Simulation summary

| Formula | Space group | Functional | Photon energy at which the direct absorption coefficient reaches 1 μm⁻¹ [eV] | Computed absorption onset energy minus bandgap [eV] | Photon energy at which the direct absorption coefficient reaches 10 μm⁻¹ [eV] | α at 589 nm (direct transitions only) [per μm] | η_max of an ideal 0.5 μm thick solar cell (direct transitions only) [%] |
|---|---|---|---|---|---|---|---|
| InMnCsF6 | Imma, no. 74 | r2SCAN+U shifted to the HSE06 gap | 4.13 | 0.62 | 7.79 | 0.00 | 0.1 |
| NaInCr2O8·2H2O | C2/m, no. 12 | r2SCAN shifted to the HSE06 gap | 4.21 | 0.12 | 4.30 | 0.00 | 0.0 |
| AgRbBrF | P-6m2, no. 187 | r2SCAN+rVV10 shifted to the HSE06 gap | 3.23 | 0.43 | 4.78 | 0.00 | 2.1 |
| ordered LaIn0.5Al0.5O3 | P21/c, no. 14 | r2SCAN shifted to the HSE06 gap | 5.97 | 0.25 | 6.30 | 0.00 | 0.0 |
| Fe(H2PO4)2·2H2O | P21/c | r2SCAN+U+rVV10 shifted to the HSE06 gap | 5.83 | 1.48 | 7.88 | 0.00 | 0.0 |
| RbCmS2 | P63/mmc, no. 194 | r2SCAN+rVV10 shifted to the HSE06 gap | 3.17 | 0.05 | 3.46 | 0.00 | 2.9 |
| Li4FeSbTe2O12 | P1 | r2SCAN+U shifted to the HSE06 gap | 3.85 | 0.46 | 4.10 | 0.00 | 0.3 |
| PbH3SBr3 | Cm | r2SCAN+rVV10 shifted to the HSE06 gap | 3.77 | 0.23 | 3.94 | 0.00 | 0.3 |
| Be2PbRb2F8 | R-3m, no. 166 | r2SCAN shifted to the HSE06 gap+SOC | 6.52 | 0.07 | 6.52 | 0.00 | 0.0 |
| C14H14N2O4S | P-1, no. 2 | r2SCAN+rVV10 shifted to the HSE06 gap | 2.83 | 0.05 | 2.89 | 0.00 | 6.0 |
| K2LiS3C3N3 | Pna21, no. 33 | r2SCAN shifted to the HSE06 gap | 5.73 | 0.05 | 5.83 | 0.00 | 0.0 |
| WBiO4F | C2/m, no. 12 | r2SCAN shifted to the HSE06 gap+SOC | 4.92 | 0.10 | 5.01 | 0.00 | 0.0 |
| C20H36BrCuN4 | I-4m2, no. 119 | r2SCAN+rVV10 shifted to the HSE06 gap | 4.82 | 0.12 | 5.84 | 0.00 | 0.0 |
| P4S10 | P-1, no. 2 | r2SCAN+rVV10 shifted to the HSE06 gap | 3.48 | 0.13 | 3.69 | 0.00 | 1.4 |
| Cu2AgCsS2 | C2/m, no. 12 | r2SCAN+rVV10 shifted to the HSE06 gap | 3.01 | 0.36 | 3.14 | 0.00 | 3.8 |
| Cs3P2Cl9 | P-3m1, no. 164 | r2SCAN+rVV10 shifted to the HSE06 gap | 2.84 | 0.10 | 3.10 | 0.00 | 6.1 |